{"formula": "tetragonal SrY3Zn4", "sg": "P4/mmm, no. 123", "xc": "v2-sregTM", "average DOS within approximately ±0.4 eV of the Fermi level [states/eV per atom]": 0.786}
{"formula": "monoclinic PtPd2Au", "sg": "C2/m, no. 12", "case": "In_Au, sublattice concentration 1/9", "xc": "TM", "average DOS within approximately ±0.4 eV of the Fermi level [states/eV per atom]": 1.213}
{"formula": "Ga2B5N6P", "sg": "R3m", "xc": "DFT (LDA)", "average DOS within approximately ±0.4 eV of the Fermi level [states/eV per atom]": 0.041}
{"formula": "tetragonal LaScGa6", "sg": "P4/mmm, no. 123", "case": "Hg_Ga (next to 8 Ga and 4 La), sublattice concentration 1/24", "xc": "DFT-PBEsol", "average DOS within approximately ±0.4 eV of the Fermi level [states/eV per atom]": 0.448}
{"formula": "orthorhombic Ba2Cu2PAs", "sg": "Amm2, no. 38", "xc": "DFT-r2SCAN", "average DOS within approximately ±0.4 eV of the Fermi level [states/eV per atom]": 0.158}
{"formula": "rhodium", "case": "Al_Rh, sublattice concentration 1/27", "xc": "DFT-r2SCAN", "average DOS within approximately ±0.4 eV of the Fermi level [states/eV per atom]": 1.291}
{"formula": "tetragonal V7Ir", "sg": "I4/mmm, no. 139", "case": "Ti_V (site 2 of 3), sublattice concentration 1/28", "xc": "DFT-PBEsol", "average DOS within approximately ±0.4 eV of the Fermi level [states/eV per atom]": 1.013}
{"formula": "tetragonal Sr2Pd4Sn3As", "sg": "P-4m2, no. 115", "case": "Ni_Pd (site 3 of 3), sublattice concentration 1/16", "xc": "BEEF-vdW", "average DOS within approximately ±0.4 eV of the Fermi level [states/eV per atom]": 0.499}
{"formula": "monoclinic WPt4Cu3", "sg": "C2/m, no. 12", "xc": "rev-vdW-DF2", "average DOS within approximately ±0.4 eV of the Fermi level [states/eV per atom]": 0.556}
{"formula": "monoclinic TaPd7", "sg": "C2/m, no. 12", "xc": "vdW-DF3-opt1", "average DOS within approximately ±0.4 eV of the Fermi level [states/eV per atom]": 0.626}
{"formula": "cubic Ti4Cu2O", "sg": "Fd-3m, no. 227", "case": "Hf_Ti (6-fold site), sublattice concentration 1/16", "xc": "AM05", "average DOS within approximately ±0.4 eV of the Fermi level [states/eV per atom]": 0.953, "net μ_spin per cell [Bohr magnetons]": 0.003, "max. atomic spin moment m_s [Bohr magnetons]": 0.000}
{"formula": "orthorhombic La3Cu4P4", "sg": "Immm, no. 71", "case": "C_i×, periodic cell with 33 atoms", "xc": "r2SCAN+SOC", "average DOS within approximately ±0.4 eV of the Fermi level [states/eV per atom]": 0.317}
{"formula": "TaNb2N3", "sg": "Imm2", "case": "W substituting for Nb (site 2 of 2), 1 in 8", "xc": "DFT (LDA)", "average DOS within approximately ±0.4 eV of the Fermi level [states/eV per atom]": 0.108}
{"formula": "orthorhombic Zr3AlS", "sg": "Cmcm, no. 63", "case": "Al_Zr× (15-fold site), periodic cell with 30 atoms", "xc": "DFT-r2SCAN", "average DOS within approximately ±0.4 eV of the Fermi level [states/eV per atom]": 0.595}
{"formula": "orthorhombic lead dioxide", "sg": "Pnma, no. 62", "case": "Y_Pb, sublattice concentration 1/8", "xc": "DFT-r2SCAN", "average DOS within approximately ±0.4 eV of the Fermi level [states/eV per atom]": 0.808}
{"formula": "tetragonal Pt3Al", "sg": "P4/mbm, no. 127", "case": "Cr_Pt (site 1 of 3), sublattice concentration 1/24", "xc": "r2SCAN+rVV10", "average DOS within approximately ±0.4 eV of the Fermi level [states/eV per atom]": 0.494, "spin polarization near the Fermi level [%]": 8.58, "net μ_spin per cell [Bohr magnetons]": 3.212, "max. atomic spin moment m_s [Bohr magnetons]": 3.317}